First-principles data

- adsorbate-free Rh(111), reaction AlMe3 → AlMe2* + Me* (dissociative adsorption), 0.99 nm² slab cell: r²SCAN+rVV10 (remark: r2SCAN+rVV10's magnetism here may be an artefact) TS bond length of the Al–C bond that is cleaved 2.50 angstrom, lower bound on ν‡ (imaginary mode, absolute value) 66 cm-1